DFT results

Q: What does HSE06 on r2SCAN geometries give for an O atom (bonded to 1 In, 2 Ga and 1 Zn; 3.85 Å from the defect) at an O vacancy holding one H (charge +1; as H on metal; the missing O was bonded to 1 In, 1 Ga and 2 Zn; nearest metals Zn at 2.1 Å, Ga at 2.1 Å, In at 2.1 Å, Zn at 2.3 Å and Zn at 3.3 Å) in non-crystalline InGaZnO4 (remark: such values missed their lab check; a learned potential made the glass)?
A: The ¹⁷O quadrupolar coupling constant C_Q is -1.85 MHz.